Calculated properties

Formula & Space group & Method & Compression modulus [GPa] \\
\hline
Al₃Sb₂Bi & I-4m2, No. 119 & PET-OMat-S (machine-learned potential) & 45 \\
Au2In3Sn & R3m & PET-OMAD-S (machine-learned potential) & 68 \\
Zn₂Ga₂O₅ & P6₃/mmc, No. 194 & SevenNet-l3i5 (machine-learned potential) & 161 \\
TiMoGe & P-62m & GGA-PBEsol & 187 \\